Simulation summary

According to r2SCAN+rVV10, Sr₃P₂F (C2/c) has an occupation n_3p per P atom of 4.7, a barycentre of the filled part of the P 3p band referenced to the valence band edge Ev of -1.17 eV, an occupation n_2p per F atom of 5.8 and a barycentre of the filled part of the F 2p band referenced to the valence band edge Ev of -6.08 eV.

At the r2SCAN+rVV10 level, C₈H₁₆CuN₂O₅ (Pmmn) shows an occupation n_2p per C atom of 2.7, a barycentre of the filled part of the C 2p band referenced to the valence band edge Ev of -5.88 eV, an occupation n_2p per O atom of 4.8 and a barycentre of the filled part of the O 2p band referenced to the valence band edge Ev of -4.03 eV.

According to DFT (r2SCAN), Zn₂Ir₇La₃ (R3̄m) has an occupation n_5d per La atom of 2.3, a centroid of the occupied La 5d PDOS (EF = 0) of -3.14 eV, an occupation n_4f per La atom of 0.2, a centroid of the occupied La 4f PDOS (EF = 0) of -2.09 eV, an occupation n_5d per Ir atom of 8.0 and a centroid of the occupied Ir 5d PDOS (EF = 0) of -2.82 eV.

At the r2SCAN+U+rVV10 level, Cr₂KCs₂Br₇ (I4/mmm) shows an occupation n_5p per Cs atom of 6.0, a centroid of the occupied Cs 5p PDOS (EF = 0) of -8.56 eV, an occupation n_3p per K atom of 6.0, a centroid of the occupied K 3p PDOS (EF = 0) of -14.17 eV, an occupation n_3d per Cr atom of 4.7 and a centroid of the occupied Cr 3d PDOS (EF = 0) of -2.32 eV.

At the DFT (r2SCAN) level, BiZnAu₄La₂ (P3̄m1) shows an occupation n_3d per Zn atom of 10, a centroid of the occupied Zn 3d PDOS (EF = 0) of -7.39 eV, an occupation n_6s per Bi atom of 1.8, a centroid of the occupied Bi 6s PDOS (EF = 0) of -10.90 eV, an occupation n_6p per Bi atom of 3.7 and a centroid of the occupied Bi 6p PDOS (EF = 0) of -2.65 eV.

According to DFT (r2SCAN), AlZnLaCa (F4̄3m) has an occupation n_3p per Al atom of 2.7 and a centroid of the occupied Al 3p PDOS (EF = 0) of -1.28 eV.

At the DFT (r2SCAN) level, Zr₆CuN₄ (Cmcm) shows an occupation n_3d per Cu atom of 9.6, a centroid of the occupied Cu 3d PDOS (EF = 0) of -3.63 eV, an occupation n_4d per Zr atom of 2.7, a centroid of the occupied Zr 4d PDOS (EF = 0) of -3.03 eV, an occupation n_2p per N atom of 4.1 and a centroid of the occupied N 2p PDOS (EF = 0) of -5.13 eV.

According to r2SCAN+rVV10, KTb(C₂O₄)(SO₄)·H₂O (P2₁/c) has an occupation n_2p per C atom of 1.8, a barycentre of the filled part of the C 2p band referenced to the valence band edge Ev of -6.51 eV, an occupation n_3p per S atom of 1.2, a barycentre of the filled part of the S 3p band referenced to the valence band edge Ev of -5.87 eV, an occupation n_2p per O atom of 4.8 and a barycentre of the filled part of the O 2p band referenced to the valence band edge Ev of -3.06 eV.

According to DFT (r2SCAN), Zn₁₁Mg₃ (Immm) has an occupation n_3d per Zn atom of 10 and a centroid of the occupied Zn 3d PDOS (EF = 0) of -7.80 eV.

According to DFT (r2SCAN), YMn6Ge6 (Immm) has an occupation n_4p per Ge atom of 2.9 and a centroid of the occupied Ge 4p PDOS (EF = 0) of -3.59 eV.

At the r2SCAN+rVV10 level, Pb2CdUS6 (R3) shows an occupation n_6s per Pb atom of 1.9, a barycentre of the filled part of the Pb 6s band referenced to the valence band edge Ev of -6.33 eV, an occupation n_6p per Pb atom of 1.4, an occupation n_4d per Cd atom of 10, a barycentre of the filled part of the Cd 4d band referenced to the valence band edge Ev of -7.76 eV and an occupation n_6d per U atom of 2.9.

According to DFT (r2SCAN), PrOBr (P4/nmm) has an occupation n_5d per Pr atom of 1.3, a barycentre of the filled part of the Pr 5d band referenced to the valence band edge Ev of -2.05 eV, an occupation n_2p per O atom of 4.8, a barycentre of the filled part of the O 2p band referenced to the valence band edge Ev of -1.45 eV, an occupation n_4p per Br atom of 5.4 and a barycentre of the filled part of the Br 4p band referenced to the valence band edge Ev of -1.44 eV.